First-principles data

Formula	Symmetry	System	Theory	r2SCAN phonon-limited temperature coefficient of resistivity α at 300 K with any correction for spin-orbit coupling [% per K]
ScHfN2	R-3m, No. 166	spin-orbit: if heavy	Ziman's formula (on r2SCAN's electron-phonon coupling, with PBEsol's spin-orbit correction)	0.476
LaYSbTe	R3m, No. 160	spin-orbit: if heavy	Ziman's formula (on r2SCAN's electron-phonon coupling, with PBEsol's spin-orbit correction)	0.349
Ta2GaC MAX phase	P63/mmc	spin-orbit: if heavy	Ziman's formula (on r2SCAN's electron-phonon coupling, with PBEsol's spin-orbit correction)	0.390
MgPt	P4/mmm, No. 123	spin-orbit: if heavy	Ziman's formula (on r2SCAN's electron-phonon coupling, with PBEsol's spin-orbit correction)	0.356
Sc2SbSe	R-3m, No. 166	spin-orbit: if heavy	Ziman's formula (on r2SCAN's electron-phonon coupling, with PBEsol's spin-orbit correction)	0.364
ZrPdPt2	Cmcm, No. 63	spin-orbit: if heavy	Ziman's formula (on r2SCAN's electron-phonon coupling, with PBEsol's spin-orbit correction)	0.356
V2WRe	P4/mmm, No. 123	-	Ziman's formula (on r2SCAN's electron-phonon coupling, with PBEsol's spin-orbit correction)	0.399
Ta2WTc	Fm-3m, No. 225	spin-orbit: if heavy	Ziman's formula (on r2SCAN's electron-phonon coupling, with PBEsol's spin-orbit correction)	0.371